PBE run on monoclinic TiSiO₄ (titanium orthosilicate) (C2) finished: average distance d_avg from Ti to the 4 nearest atoms = 1.813 Å